In5AlSb6 (#156)
functional: DFT (PBEsol)
computed band gap: 0.0 eV

CaNiC2 (#38)
functional: HSE06 hybrid DFT
remark: doubtful
computed band gap: 0.3 eV

wurtzite cadmium(II) oxide (#186), under biaxial strain of +3% in the (10-10) plane
functional: vdW-DF3-opt2
computed band gap: 0.0 eV
experiment: unstrained CdO (rocksalt, Fm-3m): band gap = 0.84 eV (300 K, indirect)

Ge2SeTe (#160), under uniaxial strain of -1.5% in the [1-100] direction
functional: HLE17
computed band gap: 0.7 eV

AuAl3P4 (#156)
functional: HSE06 hybrid DFT
computed band gap: 0.0 eV

Ti4MoWC4 (#6), under biaxial strain of +1.5% in the (001) plane
functional: HSE06 hybrid DFT
computed band gap: 0.0 eV

Ba2GeSe4 (#40), under biaxial strain of -0.8% in the (001) plane
functional: OFR2
computed band gap: 2.0 eV

MgBeGe2As2P2 (#5)
functional: DFT (PBEsol)
computed band gap: 0.6 eV